Simulation summary

formula; case; method; remark; transition-state energy relative to the isolated neutral dangling bond and gas-phase HF [eV]
Si dangling bond back-bonded to three Si atoms near the Al2O3/Si(001) interface; 0.9 Å into the Si from interface 1, the upper (001) face of Si against Al2O3, total charge 0, reaction: Si• + HF → Si-F + H; hybrid DFT (HSE06); "one path at one site in one model; the released atom ends up bonded, not free; more than one step, with one saddle converged; not checked against measurements"; 0.43
Ge dangling bond back-bonded to three Ge atoms near the GeO2/Ge(001) interface; 0.9 Å into the Ge from interface 1, total charge 0, reaction: Ge• + HF → Ge-F + H; DFT (r2SCAN); "one path at one site in one model; a route with other bond changes is lower; may include a change elsewhere in the stack; not checked against measurements"; 1.52
Si•(O₂Si) dangling bond near the Si(001)/SiO2 boundary in interface model 2; 0.9 Å into the amorphous SiO2 from interface 1, total charge 0, reaction: Si• + HF → Si-F + H; hybrid DFT (HSE06); "one path at one site in one model; a route with other bond changes is lower; the released atom ends up bonded, not free; an end point may not be fully relaxed; more than one step, with one saddle converged; not checked against measurements"; 0.85